HSE06@PBE predicts that BAl₃As₄ (Amm2) ((100)-plane biaxial strain: +3%) has a calculated band gap of 0.9 eV.
PBEsol gives SrHF (F4̄3m) (biaxially strained by +1.5% in the (001) plane, cell otherwise fixed) a calculated band gap of 4.4 eV.